## Pb9O4Br10 (P4/n), (100) surface, ending in Br over Br and Pb, from the bulk band edges
HSE06 results
electron affinity (EA): 3.07 eV

## SrBaSeS (R3m), (10-11)-oriented surface, a half layer of Ba termination above Se, from the bulk band edges
r²SCAN+rVV10 results
electron affinity (EA): 1.65 eV

## TiSmO3Cl (C2/m), (010)-oriented surface, TiSmO3Cl termination above TiSmO3Cl, from the bulk band edges
HSE06 results
remark: 4f levels left out
electron affinity (EA): 2.65 eV

## AgTlTe (Pnma), (001)-oriented surface, Tl termination above Te, from the bulk band edges
r²SCAN+rVV10 results
electron affinity (EA): 3.36 eV

## pseudobrookite TiFe2O5, (001)-oriented surface, Fe termination above O, from the bulk band edges
HSE06 results
electron affinity (EA): 2.93 eV

## stannite-type SnMnCu2Se4, (103)-oriented surface, a half layer of Mn termination above Se, from the bulk band edges
r2SCAN results
electron affinity (EA): 5.14 eV

## Ba2TiS4 (P21/m), (10-1) surface, ending in Ba over S, from the bulk band edges
r²SCAN+rVV10 results
electron affinity (EA): 2.01 eV

## Be4NaSbO7 (P6_3mc), (11-20)-oriented surface, a half layer of Be2O4 termination above NaBe2SbO3, from the bulk band edges
HSE06 results
electron affinity (EA): 2.91 eV

## Hf2Pd2InSb (I-42d), (001) surface, ending in 2 Pd over Hf2InSb, from the bulk band edges
HSE06 results
electron affinity (EA): 3.70 eV

## Li4TaNb3O12 (R3), (10-10) surface, ending in 4 O over Li4TaNb3O4, from the bulk band edges
r2SCAN results
electron affinity (EA): 4.35 eV

## SnCuLa3Se7 (P6_3), (10-10)-oriented surface, Se termination above Se and La, from the bulk band edges
r²SCAN+rVV10 results
electron affinity (EA): 3.97 eV

## GdMoO4Cl (C2/m), (001) surface, ending in O over Mo, from the bulk band edges
HSE06 results
electron affinity (EA): 4.88 eV